Crystal	Theory	Remark	Result
Co(100) [Fm-3m] on top of MgF$_2$(100) [P4$_2$/mnm]	r²SCAN+rVV10 with HSE06 band edges	this method failed a lab check: a barrier's change between two metals on one substrate	Schottky barrier height for electrons 2.75 eV; Schottky barrier height for holes 6.88 eV
BN(110) [F-43m] with a ScB$_{12}$(110) [Fm-3m] overlayer	r²SCAN+rVV10	-	shortest nearest-neighbor distance across the interface 1.60 angstrom; dipole potential step across the interface 0.99 eV
CdTe$_{0.25}$S$_{0.75}$/GaSb (substrate: GaSb(110))	HSE06+SOC	this method failed a lab check: barrier for electrons	barrier height for electrons going from CdTe0.25S0.75 to GaSb 0.596 eV
WN(10-10) [P-6m2] on top of Ac$_2$O$_3$(0001) [P-3m1]	r²SCAN+rVV10 with HSE06 band edges	this method failed a lab check: a barrier's change between two metals on one substrate	Schottky barrier height for electrons 2.98 eV; Schottky barrier height for holes 1.90 eV
Pna21 BeSiN2(100) on C2/c Ta2O5(100)	r²SCAN+rVV10 with HSE06 band edges	-	barrier height for holes going from BeSiN$_2$ to Ta$_2$O$_5$ 1.14 eV; barrier height for electrons going from Ta$_2$O$_5$ to BeSiN$_2$ 2.95 eV
Pt(111) bonded to V-ended SrVO$_3$(001)	r²SCAN+rVV10	this method failed its lab check	work of separation W$_{sep}$ 1.12 J/m²; metal–substrate work of adhesion W$_a$ (not exceeding 2σ_metal) 1.12 J/m²; contact angle 118 degrees
VPt on c-BN(001)	r²SCAN with HSE06 band edges	this method failed its lab check	Schottky barrier height for electrons 3.27 eV; Schottky barrier height for holes 2.51 eV
WO$_3$(001) [P4/nmm] with a Hf$_3$Ge(100) [P4$_2$/n] overlayer	r²SCAN+rVV10	this method failed a lab check: work of separation	work of separation W$_{sep}$ 3.77 J/m²
crystalline Hf$_3$Ta electrode on amorphous HfSiO$_4$, with 7 interfacial O atoms per nm²	DFT (r2SCAN)	a learned potential made the glass; this method failed its lab check	effective work function of the metal on the dielectric 3.920 eV
ZrSiSe(001) [P4/nmm] with a PdTe(0001) [P6$_3$/mmc] overlayer	r²SCAN+rVV10	-	work of separation W$_{sep}$ 0.26 J/m²; shortest nearest-neighbor distance across the interface 2.42 angstrom; Φ(PdTe) − Φ(ZrSiSe) -0.01 eV
MgGeP$_2$(001) [I-42d]/MgGeAs$_2$(001) [I-42d] heterointerface, coincidence cell 4	r²SCAN+rVV10 with HSE06 band edges	not checked against measurements	barrier height for holes going from MgGeP$_2$ to MgGeAs$_2$ -0.55 eV; barrier height for electrons going from MgGeAs$_2$ to MgGeP$_2$ 0.03 eV
GaPO$_4$(0001) [P3$_1$21] with a TaO$_2$(100) [P4$_2$/mnm] overlayer	r²SCAN+rVV10	-	shortest nearest-neighbor distance across the interface 1.98 angstrom; dipole potential step across the interface -0.46 eV
crystalline Hf$_3$Nb electrode on amorphous ZrO$_2$, with 7 interfacial O atoms per nm²	r²SCAN with HSE06 band edges	a learned potential made the glass; doubtful	Schottky barrier height for holes 4.372 eV
PbSnO3/Ba0.5Sr0.5Zr0.25Sn0.75O3 on PbSnO3(001)	a dielectric-dependent hybrid+SOC	this method failed a lab check: barrier for electrons	barrier height for electrons going from PbSnO$_3$ to Ba$_{0.5}$Sr$_{0.5}$Zr$_{0.25}$Sn$_{0.75}$O$_3$ 1.095 eV
WIr3 on 6H-SiC(0001)	r²SCAN with HSE06 band edges	this method failed its lab check	Schottky barrier height for electrons 1.37 eV; Schottky barrier height for holes 1.54 eV
Ni(111) bonded to HfGeO$_4$(001)	r²SCAN+rVV10	-	equilibrium interfacial distance d$_0$ 1.92 angstrom